HfNb2Mo [Fm-3m]
functional: r2SCAN
density: 10.60 g/cc
E_hull (compound itself excluded from the hull): 132 meV per atom
E_coh per atom: 6.16 eV/atom
DOS at the Fermi level: 1.43 per eV per atom

scheelite-type strontium molybdate(VI)
functional: HSE06
ε(0): 9.6
lab value: static permittivity = 9.49 (ceramic, microwave frequency)